First-principles data

Q: What does r2SCAN + spin-orbit coupling give for W2Co [I4/mcm]?
A: The local orbital moment on Co for spin quantisation along the c axis is 0.065 μ_B and the μ_orb of Co (spins ∥ a) is 0.057 μ_B.

Task: estimate the r2SCAN + spin-orbit coupling result for Ba2LaFeO6 [Fm-3m].
Answer: μ_orb of O (spins ∥ [1 1 −1]) 0.002 μ_B and μ_orb of O (spins ∥ [1 −1 0]) 0.002 μ_B

Q: What does r2SCAN + spin-orbit coupling give for CsFeBP2O8(OH) [P21/c]?
A: The orbital magnetic moment of iron with spins along [1 0 −0.60] is 0.013 μ_B and the Fe orbital moment for magnetization along the b axis is 0.013 μ_B.

Q: What does r2SCAN + spin-orbit coupling give for CuMnSe2 [P-4m2]?
A: The local orbital moment on Mn for spin quantisation along the c axis is 0.018 μ_B, the local orbital moment on Se for spin quantisation along the c axis is 0.010 μ_B, the μ_orb of Cu (spins ∥ [110]) is 0.017 μ_B, the μ_orb of Mn (spins ∥ [110]) is 0.018 μ_B and the μ_orb of Se (spins ∥ [110]) is 0.011 μ_B.